With HSE06, we obtain for a (100) surface slab of CsBi₂F₇ (film thickness ~7 Å, plane indexed on the ordered lattice, H replacing the outermost F atoms) an ionization potential of 7.40 eV.

With HSE06, we obtain for neutral antisite zinc on the gallium sublattice in rhombohedral Zr₂ZnGa₃ in R-3m, No. 166 (24-atom simulation cell) a density of electronic states g(E) within roughly 0.4 eV on either side of the Fermi level of 0.404 states/eV per atom.

Calculations on tetragonal CmCdO₂ in P4/mmm, No. 123 with PBEsol+U (remark: doubtful) yield a density of electronic states g(E) within roughly 0.4 eV on either side of the Fermi level of 0.272 states/eV per atom and a degree of spin polarisation around E_F of 5.69 %.

Calculations on substitutional zirconium on the titanium site (site 2 of 2) in hexagonal Ti₄SnPN₂ in P-6m2, No. 187 (1 out of 16) with HSE06 yield an energy of substitution of 0.09 eV.